Simulation summary

Compound  Space group  Case  Method  Remark  Result
bare Mo(110)  -  reaction F* + SiF3* → SiF4 (ligand's removal by a reducing agent's fragment; following SiF4 → SiF3* + F*; the grafted Si is bonded to three Mo of the surface), 1.12 nm² cell  transition-state theory on RPBE//r²SCAN+rVV10  not checked against measurements; a higher saddle may lie on the way; the products lie above the transition state  log10 of the rate constant of crossing the barrier in s⁻¹ (100 °C) 2.2; log10 of the rate constant of crossing the barrier in s⁻¹ (200 °C) 4.3; log10 of the rate constant of crossing the barrier in s⁻¹ (300 °C) 5.6; log10 of the rate constant of crossing the barrier in s⁻¹ (400 °C) 6.6
amorphous Al2O3 with 7.2 OH per nm²  -  intact adsorbed TiI4, coverage 0.90 per nm²  r²SCAN on r²SCAN+rVV10 geometries  one small patch, and a learned potential made the glass; the surface is metastable, as it has a lower form; partly dissociated, with a bond stretched by over 18%; a bond of the surface opens  shift of the vacuum level by the adsorbate (relative to the adsorbate-free surface) 1.26 eV
gaseous GeH3(SH)  -  name: (sulfanyl)germane  binary-encounter-Bethe (BEB) theory on Hartree-Fock orbitals with an ωB97M-V threshold  not checked against measurements  total electron-impact ionization cross section at 70 eV 8.57 Å²; total electron-impact ionization cross section at 100 eV 7.95 Å²; total electron-impact ionization cross section at 200 eV 5.87 Å²; total electron-impact ionization cross section at 500 eV 3.25 Å²; total electron-impact ionization cross section at 1000 eV 1.92 Å²
ZrO2  Pca21  interstitial Mo  r²SCAN  this charge state isn't settled  distance from the Mo atom to its nearest neighbour, O (charge 0) 2.09 Å
reaction Ru(Me-amd)2(CO)2* + O* → Ru(CH3NC(CH2)NCH3)(Me-amd)(CO)2* + OH* on Ru(10-11)  -  Me-amd: N,N'-dimethylacetamidinate  harmonic transition-state theory on rev-vdW-DF2  this method missed its lab check on barriers; the barrier may be too low, as DFT didn't follow the whole path  log10 of the forward rate constant in s⁻¹ (200 °C, per site at unit coverages) 0.8; log10 of the forward rate constant in s⁻¹ (300 °C, per site at unit coverages) 2.9; log10 of the forward rate constant in s⁻¹ (400 °C, per site at unit coverages) 4.4; log10 of the backward rate constant in s⁻¹ (300 °C, per site at unit coverages) 4.0
diamond cubic Si  -  Ni_i center, charge state 0, 1×10²⁰ defects per cm³  r²SCAN + T-matrix and Boltzmann transport  this method missed its lab check; rough, as an atom is too loosely held to be harmonic  mean phonon-defect scattering rate (1 THz) 0.20 ns⁻¹; mean phonon-defect scattering rate (1.5 THz) 72 ns⁻¹; mean phonon-defect scattering rate (2 THz) 4.6 ns⁻¹; mean phonon-defect scattering rate (3 THz) 49 ns⁻¹; mean phonon-defect scattering rate (4 THz) 90 ns⁻¹; mean phonon-defect scattering rate (6 THz) 130 ns⁻¹
2H-MoTe2  P63/mmc  As on Mo's site  HSE06  a charge may not be stable; this method missed its lab check  transition level above valence band (-1/-2) 1.02 eV; transition level below conduction band (-1/-2) 0.19 eV
a-InGaO (In:Ga = 3:1)  -  In atom (bonded to 6 O; 3.92 Å from the defect) at an O vacancy holding one H (charge +1; as H on metal; the missing O was bonded to 1 In and 2 Ga; nearest metals Ga at 1.8 Å, Ga at 2.2 Å, In at 2.3 Å, In at 3.2 Å and Ga at 3.2 Å)  r²SCAN  such values missed their lab check, which had only other elements; a learned potential made the glass; the sign means little, as η is near 1  quadrupole coupling C_Q of ¹¹⁵In -178 MHz; field-gradient asymmetry η 0.97